At the a collision-limit estimate on CCSD(T)//PBE0-D3(BJ) level, the gas-phase reaction SbMe2(NH2) → SbMe2 + NH2 (remark: not checked against measurements) shows a log10 of the upper limit to the high-pressure-limit rate constant (s⁻¹) at 200 °C of -12.3, a log10 of the upper limit to the high-pressure-limit rate constant (s⁻¹) at 300 °C of -7.1 and a log10 of the upper limit to the high-pressure-limit rate constant (s⁻¹) at 400 °C of -3.5.
At the a collision-limit estimate on PBE0-D3(BJ) with Lindemann falloff level, the gas-phase reaction MoOF2 → MoF2 + O (remark: not checked against measurements) shows a log10 of the upper limit to the rate constant in s⁻¹ at 300 °C in 100 Pa of N2 of -43.7.
According to DFT-PBEsol, polar orthorhombic (Pca2_1) Hf0.5Zr0.5O2, Y on 6.25% of cation sites, Ga on 6.25% of cation sites, compensating O vacancies on 3.12% of O sites (stress-free, one quasi-random Hf14Zr14Y2Ga2O62 cell, lowest unconstrained path found for polarization reversal in 32 formula units) (remark: not checked against measurements) has a polarization switching barrier of 42.0 meV per formula unit.
At the B2GP-PLYP-D3(BJ)//ωB97X-D3(BJ) level, gaseous AcOnBu (name: butyl acetate) (remark: not checked against measurements) shows an adiabatic ionization energy (rearranged cation) of 8.92 eV.
At the ωB97X-D3(BJ) level, gaseous As(NH2) (name: amidoarsenic) (remark: a ground state's spin is unsure) shows a d(As–N) of 1.831 Å.
According to transition-state theory on ωB97M-V//PBE0-D3(BJ), the gas-phase reaction Y(EtCp)3 + HF → Y(EtCp)2F + EtCpH (remark: not checked against measurements; the reactants first form a complex; the barrier from the reactants' complex may be much higher) has a log10 of the pseudo-first-order rate constant in s⁻¹ at 100 Pa of co-reactant and 200 °C of 5.3, a log10 of the pseudo-first-order rate constant in s⁻¹ at 100 Pa of co-reactant and 300 °C of 4.8 and a log10 of the pseudo-first-order rate constant in s⁻¹ at 100 Pa of co-reactant and 400 °C of 4.4.
According to rev-vdW-DF2, cyclo[CCCH2CHCCCHCH2]* on Ir(211) has a smallest bond length between C of the adsorbate and Ir of the surface of 2.09 Å and a largest C-C bond length inside the adsorbate of 1.54 Å.
At the PBE0-D3(BJ) level, gaseous WO2(NH2)2 shows a W-L bond length (L bound through O) of 1.704 Å, a W-L bond length (L bound through N) of 1.938 Å, an intrinsic atomic orbital charge on the central W of 1.83 e and a QTAIM charge on the central W of 2.83 e.
According to harmonic transition-state theory on optB88-vdW//rev-vdW-DF2, CHCHCHCHCCH* + O* → CHCCHCHCCH* + OH* on Mo(111) (remark: the same calculation in rev-vdW-DF2 missed its lab check on barriers) has a log10 of the forward reaction rate per site in s⁻¹ at unit coverages and 200 °C of -0.8, a log10 of the forward reaction rate per site in s⁻¹ at unit coverages and 300 °C of 1.6, a log10 of the forward reaction rate per site in s⁻¹ at unit coverages and 400 °C of 3.3 and a log10 kb (s⁻¹ per site, unit coverages) at 300 °C of -1.6.
At the DLPNO-CCSD(T)/CBS//B3LYP-D4 plus ωB97M-V/SMD solvation with no outer waters level, the binding of neutral C6H6O to [Ti(OH)4(H2O)2] in water yielding [Ti(C6H5O)(OH)3(H2O)] and 2 H2O (ligand, in any protonation state: phenolate) (remark: not checked against measurements, and ωB97M-V/SMD's mean absolute error on binding constants is 8.1 log units) shows a decadic logarithm of Keq at 25 °C of 2.8.
According to hybrid DFT (HSE06), substitutional N at the O site in a-InGaZnO with In:Ga:Zn = 2:1:3 (at an O site originally bonded to In at 2.05 Å, Zn at 2.16 Å, In at 2.28 Å, In at 2.29 Å, Fermi level at the conduction band minimum, against ½N2 and ½O2) (remark: a learned potential made the glass; not checked against measurements, and a related check on crystals missed; one site in one model) has a formation energy at charge +1 of 5.15 eV and a formation energy at charge -1 of 4.16 eV.
At the B3LYP-D4/C-PCM with 12 explicit outer waters level, [Au(NH3)(H2O)]⁺(aq) (linear, singlet) shows an average bond distance between gold and ammine nitrogen of 2.037 Å, a d_avg(Au–OH₂) of 2.067 Å, a count of donated hydrogen bonds to outer-sphere water of 4 and a number of HOH···solute hydrogen bonds from the outer waters of 1.